Calculated properties

Formula & Space group & Case & Method & Remark & Result \\
\hline
Si(110), with one H on each top Si atom, then modified (added HF: 4.8 per nm²) & - & recoil ejection of F from the surface, kick along the outward normal to the F atom, which has 1 F-Si bond to the surface and is outermost, 1.25 nm² cell at 0 K & PBEsol on r2SCAN geometries & the same calculation in r2SCAN missed its lab check on differences between elements' cohesive energies & frozen-atom removal energy (to take neutral F far away with every atom frozen) 7.00 eV \\
Al(CH3)2 adsorbed on Al-terminated θ-CuAl2(001) precovered with 2.2 dmap per nm² & - & 1.83 nm² cell, dmap: 1-dimethylamino-2-propoxide & RPBE//rev-vdW-DF2 & the same calculation in rev-vdW-DF2 missed its lab check on clean surfaces; the surface itself rearranges & formation energy (against Al(s), CH4(g) and H2(g)) 2.10 eV \\
fluorinated m-ZrO$_2$($\bar{1}$11) with 18.0 F/nm² & - & reaction Zr(C2H5)2* + F* + C2H6(g) → Zr(C2H5)3* + HF(g) at a top Zr atom (originally bonded to 6 F; already out on the surface, 6.4 Å from its lattice site), rebuilt surface structure, A$_{cell}$ = 1.33 nm² & r2SCAN+rVV10 & not checked against measurements; the last uptake includes an O atom's return to its site; the surface has many rebuilt forms, and lower ones may exist; the surface is metastable, as it has a lower form & reaction energy of the ligand's uptake 2.61 eV \\
OsSi & No. 221 & freestanding (110) thin film (t = 0.42 nm), 2-atomic-layer-thick film & PBEsol + non-self-consistent spin-orbit coupling on rescaled r2SCAN geometries & - & density of states at the Fermi level 0.865 states/(eV atom) \\
anatase cell of 16 TiO$_2$ units with 1 Al and 1 V occupying Ti positions & - & zero-stress geometry in Pm, lowest-energy atomic arrangement found, directions of the perfect anatase cell, taking a ≤ b & LDA & the same calculation in PBEsol on the r2SCAN+rVV10 structure missed its lab check & optical permittivity along a 6.81; optical permittivity along b 6.77; optical permittivity along c 6.31 \\
4H-SiC & - & B-Al pair ($\mathrm{B_{C}}$–$\mathrm{Al_{Si}}$), charge-state-specific ground-state geometry & r²SCAN & not checked against measurements & lowest principal value of the elastic dipole (positive if it expands the crystal) (charge -1, Fermi level at the valence band top) 5.2 eV; middle principal value of the elastic dipole (positive if it expands the crystal) (charge -1, Fermi level at the valence band top) 12.9 eV; highest principal value of the elastic dipole (positive if it expands the crystal) (charge -1, Fermi level at the valence band top) 17.3 eV \\
GeSe$_2$ in the amorphous state & - & one Xe atom, at the bottleneck of one simulation cell, centered 2.17 Å from the nearest atom of the unperturbed glass, shortest guest–host contact Xe···Se 3.50 Å & r2SCAN+rVV10 & not checked against measurements; a learned potential made the glass; the top is approximate, as no saddle converged & barrier to permeation (highest point of the easiest path through the glass, relative to the free gas) 0.94 eV; barrier to diffusion (highest point of the easiest path through the glass, relative to the lowest site) 1.24 eV; zero-point correction to the barrier to permeation 0.01 eV \\
SiH3SiH2 adsorbed on Si-terminated C54-TiSi2(111) precovered with 1.7 C6H6 per nm² & - & 1.82 nm² cell & rev-vdW-DF2 & this method missed its lab check on clean surfaces & formation energy (against SiH4(g) and H2(g)) -0.60 eV \\
interstitial O near the a-Al$_2$O$_3$/a-SiO$_2$ interface & - & layer: amorphous SiO$_2$, distance from interface 2: 0.1 Å, bonded atoms: 1 Al + 1 O (charge +1), 3 Al (charge -2) & r²SCAN & one site in one model; the same calculation in HSE06 missed its lab check & effective correlation energy U (charge -1) -0.14 eV \\
reaction of SiCl(CH$_3$)$_2$(N(CH$_3$)$_2$) with HCl in the gas phase to give SiCl$_2$(CH$_3$)(N(CH$_3$)$_2$) and CH$_4$ & - & - & transition-state theory with Eckart tunneling on PBE0-D3(BJ)//ωB97X-D3(BJ) & the same calculation in ωB97M-V missed its lab check on rates & log10 of the rate constant in cm³ molecule⁻¹ s⁻¹ (100 °C, high-pressure limit) -33.8; log10 of the rate constant in cm³ molecule⁻¹ s⁻¹ (200 °C, high-pressure limit) -29.5; log10 of the rate constant in cm³ molecule⁻¹ s⁻¹ (300 °C, high-pressure limit) -26.6; log10 of the rate constant in cm³ molecule⁻¹ s⁻¹ (400 °C, high-pressure limit) -24.6 \\
heavily doped CdTe (F-43m) with 3.12% substitution of Te by Sb ([Sb] = 4.5×10²⁰ cm⁻³) & - & host at its undoped r2SCAN+rVV10 lattice constants, with regularly spaced neutral dopants & r²SCAN & the same calculation in HSE06 missed its lab check & change from spin-orbit coupling in the optical effective mass (undoped host with as many holes in rigid bands) 8 % \\
zinc-blende GaP & F-43m & Nb on Ga's site & DD-RSH-CAM & a charge may not be stable & highest stable charge 2 e \\
the reaction IrCl(CO)3* → Ir(CO)3* + Cl* on Ir(111) precovered with 3.9 C2H5 per nm² & - & 1.03 nm² cell & harmonic transition-state theory on r2SCAN+rVV10//rev-vdW-DF2 & the same calculation in rev-vdW-DF2 missed its lab check on clean surfaces' barriers; the saddle has no imaginary mode on a rigid slab; may be too fast, as any rise to the separated fragments isn't counted & log10 of the reaction probability per collision from the gas (300 °C, if the layer doesn't block it) 0.0 \\
Si vacancy with added 2 H near the interface of SiO$_2$ on Si(001) (model 2) & - & located in Si, interface 1 at a distance of 2.7 Å & HSE & one site in one model; includes a wider rearrangement of the stack; not checked against measurements & passivation reaction energy (negative if exothermic) exchanging atoms with H2 molecules (Fermi level at mid-gap of Si) -1.50 eV \\
a-InZnO (In:Zn = 1:5) & - & In atom (bonded to 5 O at 2.02 to 2.26 Å), defect-free, melt-quenched sample 6 & r²SCAN & such values missed their lab check, which had only other elements; a learned potential made the glass & quadrupole coupling C_Q of ¹¹⁵In -284 MHz; field-gradient asymmetry η 0.36 \\
thermal Ni ALD on Ni(111) with Cp2Ni dosed first, O$_2$ second and CH$_3$OH third & - & doses: 10 Pa for 2 s then 100 Pa for 10 s then 100 Pa for 10 s, with 5 s purges & a mean-field microkinetic model on RPBE//rev-vdW-DF2 (worse than guessing on published processes) & this model missed its lab check; the model has no sink for the precursor's carbon, so any that stays limits growth; saturation is unsure, as dense layers rebuild the surface; no growth of Ni, with solid NiO favoured; that may be false, as this functional puts deposition too far uphill & net Ni growth per cycle (100 °C) 0.00 atoms/nm²; net Ni growth per cycle (200 °C) 0.00 atoms/nm² \\
the reaction MoO2Br2* → MoO2Br* + Br* on Si-terminated tetragonal MoSi2(112) precovered with 5.6 I per nm² & - & 1.24 nm² cell & optB88-vdW//rev-vdW-DF2 & the same calculation in rev-vdW-DF2 missed its lab check on clean surfaces' barriers; the surface itself rearranges; the layer rearranges into a higher form than its reference, and a lower one may exist; the search may have missed a lower arrangement of the layer & activation barrier from the adsorbed reactant 1.23 eV; energy of the transition state relative to the gas-phase reactant -1.25 eV; energy of the transition state less that on the clean surface, both relative to the gas 1.70 eV \\
polar orthorhombic (Pca21) ZrO2 with Mg on 6.25% of the cation sites and Mo on 6.25% of the cation sites & - & stress-free, one quasi-random Zr28Mg2Mo2O64 cell & r2SCAN+rVV10 & not checked against measurements & mean optical permittivity 5.19 \\
atomic selenium (one atom) on freestanding 1L 1H-WS$_2$ with one vacancy in the top S sublayer & - & - & r2SCAN+rVV10 & r2SCAN+rVV10 missed the one such barrier measured; bonds of the sheet break open; the guest pulls one of the sheet's atoms from its place & energy relative to an adatom on the pristine sheet (at the transition state for passing through) 4.38 eV \\
superlattice of alternating (100) layers of anatase TiO$_2$ and SiO$_2$ & - & 2 and 2 cation planes in turn, stress-free, space group P2/m, the ideal anatase cell's axes, single domain at 0 K and fixed strain & LDA & the same calculation in r2SCAN+rVV10 missed its lab check & permittivity between fields of ±1 MV/cm (normal to the layers) 11.7; polarization induced by 1 MV/cm (normal to the layers) 0.95 μC/cm²; energy density stored at 1 MV/cm (normal to the layers) 0.48 J/cm³ \\
theta-Al2O3 & C2/m & Hf on Al's site next to Mg on Al's site, charge -1, spin 1/2, on the Al site with 6 O at a mean 1.93 Å and the Al site with 6 O at a mean 1.93 Å, about C1 symmetry, nucleus: Al with 4 O at 1.75 to 1.79 Å, 3.0 Å from the atom with the most spin & HSE & the isotropic part lacks core polarization & principal ²⁷Al hyperfine value (smallest in size) 10.4 MHz; principal ²⁷Al hyperfine value (middle in size) 11.4 MHz; principal ²⁷Al hyperfine value (largest in size) 29.3 MHz \\
amorphous InGaZnO4 of low density (5.53 g/cm³) & - & O atom (bonded to 1 In and 2 Ga; 3.74 Å from the defect) at interstitial H (charge +1; as a hydroxyl; nearest metals Ga at 2.3 Å, Zn at 2.4 Å, Zn at 2.5 Å, Zn at 2.5 Å and Ga at 2.9 Å) & LAK on r2SCAN geometries & such values missed their lab check; a learned potential made the glass & quadrupole coupling C_Q of ¹⁷O 4.74 MHz \\
rocksalt-structured ZnO with 8.33% of its cation sites taken by Li and 8.33% by Al & - & cell and ions relaxed to zero stress, single Zn$_{40}$Li$_4$Al$_4$O$_{48}$ SQS cell & r²SCAN & the same calculation in r2SCAN+rVV10 missed its lab check & energy relative to the wurtzite phase 130.9 meV per formula unit \\
Si dangling bond (backed by two O and one Si) with added S near the interface of SiO2 on Si0.75Ge0.25(110) strained to Si & - & 1.4 Å into the a-SiO$_2$ from interface 1 & HISS & one site in one model; the site was built around H, so may be tight; a lower structure may be missing; the passivant also bonds to other atoms; not checked against measurements & passivation reaction energy (negative if exothermic) exchanging atoms with orthorhombic S8 (Fermi level at mid-gap of Si0.75Ge0.25) -1.16 eV; passivation reaction energy (negative if exothermic) from H2S, releasing H2 (Fermi level at mid-gap of Si0.75Ge0.25) -0.66 eV \\